Simulation summary

When a (111) slab of vacancy-ordered double perovskite cesium platinum iodide (thickness t = 6.5 Å) is calculated with DFT (r2SCAN), the E_surf is 0.08 J/m^2.